Computed values

compound	system	functional	S − ΣS(free reactants) at 298 K, 1 bar [J/(mol K)]	total Hirshfeld charge of the reactant 1 fragment [e]
reactant complex of the gas-phase protolysis Rh(hfac)(CO)2 + (CH3)2NNH2 → Rh(CH3N(CH3)NH)(CO)2 + Hhfac	singlet; Hhfac: hexafluoroacetylacetone (enol), hfac: hexafluoroacetylacetonate	ωB97X-D3(BJ)	-178.5	-0.22